We ran r2SCAN+rVV10 on the reaction O-H* + MoO2Cl2 → O-MoO2Cl* + HCl (first ligand exchange) on hydroxylated monoclinic ZrO2(-111) surface with a bridging OH density of 4.5 nm⁻² (1.33 nm² surface cell) and found that its transition-state interatomic distance of the H–Cl bond made in the reaction is 1.77 angstrom, its transition-state interatomic distance of the Mo–O bond made in the reaction is 1.93 angstrom, its R(O-H) in the transition-state geometry, bond broken is 1.07 angstrom, its R(Mo-Cl) in the transition-state geometry, bond broken is 3.38 angstrom and its lower bound on the imaginary frequency of the transition state is 58 1/cm.